First-principles data

| Compound | Case | Method | d(Cl_mol···S_inh), shortest [Å] | z(Mo, precursor) − z(top heavy atom, undisturbed layer) [Å] |
|---|---|---|---|---|
| Si(100)-2×1 fully covered by H–Si–Si–NH2 dimers with the same orientation along the row | MoCl5 adsorbed on a full inhibitor layer of butanethiol (bound by BuSH + NH2* → C4H9S* + NH3; 3.4 per nm²), 1.18 nm² periodic slab model | r2SCAN+rVV10 | 3.50 | 1.6 |